formula; symmetry; theory; K_0 [GPa]
Ag1 Al2 Cu2; Cm, monoclinic; DFT-PBEsol; 128
Cs2 Hf2 Hg3 S8; P-1, triclinic; MACE-MPA-0 (machine-learned potential); 10
Sr2NiCu; R3m; MACE-MPA-0 (machine-learned potential); 26
As2 Cd2 Cu1 O8; P-1, triclinic; MACE-MPA-0 (machine-learned potential); 57
Bi2 Pd1; Fm-3m, cubic; PET-OMAD-S (machine-learned potential); 77
C2 In2 La1 N1; P-3m1, trigonal; MACE-MPA-0 (machine-learned potential); 99
B1 Lu2; Fm-3m, cubic; SevenNet-l3i5 (machine-learned potential); 86
P1 Rh1 S1; P213, cubic; PET-OMAD-S (machine-learned potential); 166
In4P3Sb; I-42m; PET-OMat-S (machine-learned potential); 51
As1 Ni1 Sc2; Amm2, orthorhombic; DFT-PBEsol; 112
ordered Ta0.5Nb1.5Au; Amm2, orthorhombic; DFT-PBEsol; 196
Au1 H3 Rb1; I4/mmm, tetragonal; optPBE-vdW; 16